DFT results

crystal & system & theory & remark & zinc 2p core-level binding energy minus its mean value in the film without defects [eV] \\
\hline
amorphous Ga-Zn mixed oxide with a molar Ga-to-Zn ratio of 1:5 & Zn atom (neighbours O at 1.89, 1.92 and 1.97 Å; nearest metal Zn at 2.82 Å; 2.06 Å from the defect) at an O vacancy (charge +2; the missing O was bonded to 4 Zn; nearest metals Zn at 2.1 Å, Zn at 2.4 Å, Zn at 2.6 Å, Zn at 3.0 Å and Ga at 3.2 Å) & r²SCAN ΔSCF & not checked against measurements; a learned potential made the glass; includes a lasting rearrangement of the glass; without the cell's charged background, about 0.2 eV higher per unit of positive charge & 0.94 \\
a-InGaZnO (In:Ga:Zn = 4:2:3) & Zn atom (with a share of the trapped electrons; neighbours O at 1.94 and 2.05 Å; H at 1.69 Å; nearest metal Ga at 2.46 Å; 1.45 Å from the defect) at an O vacancy with one H 2.2 Å away (charge -1; as H on metal; the missing O was bonded to 1 In, 1 Ga and 2 Zn; the metals nearest to the vacant site are Zn at 1.4 Å, Ga at 1.5 Å, Zn at 2.0 Å, In at 2.4 Å and Zn at 3.4 Å) & r²SCAN ΔSCF & not checked against measurements; a learned potential made the glass; it may ionize in a larger cell; metals trap two of the electrons, and in HSE06 such forms are almost never as stable as charge +1; without the cell's charged background, about 0.2 eV higher per unit of positive charge & 0.14 \\
a-InGaZnO (In:Ga:Zn = 2:1:3) & Zn atom (neighbours O at 1.87, 1.94, 1.97 and 2.03 Å; nearest metal Zn at 2.77 Å; 3.44 Å from the defect) at an O vacancy (charge +2; the missing O was bonded to 1 In and 3 Zn; nearest metals Zn at 1.9 Å, Zn at 2.1 Å, In at 2.5 Å, Zn at 2.6 Å and Zn at 3.1 Å) & r²SCAN ΔSCF & not checked against measurements; a learned potential made the glass; without the cell's charged background, about 0.2 eV higher per unit of positive charge & -0.39 \\
amorphous In-Zn mixed oxide with a molar In-to-Zn ratio of 1:3 & Zn atom (neighbours O at 1.96, 1.96, 1.97 and 2.04 Å; nearest metal Zn at 3.00 Å), quenched, defect-free, sample ID 6 & LAK ΔSCF on r²SCAN geometries & not checked against measurements; a learned potential made the glass & -0.22 \\